Simulation summary

PBEsol predicts that a (001)-oriented surface of VZrSi (P4/nmm) (14.5 Å thick) has a workfunction of 3.01 eV.
r2SCAN gives a (10$\bar{1}$1)-oriented surface of Au$_{2}$La (P6/mmm) (8.1 Å thick) a workfunction of 3.25 eV.
optB88-vdW gives a (10$\bar{1}$0)-oriented surface of WN (P6$_{3}$mc) (7.5 Å thick) a workfunction of 4.67 eV. Measurements on WN (phase not stated) find a work function of 5 eV (capacitor top electrode material).
PBE+D3(BJ) gives a (001)-oriented surface of beta-SbO$_{2}$ (3.9 Å thick) a workfunction of 5.77 eV.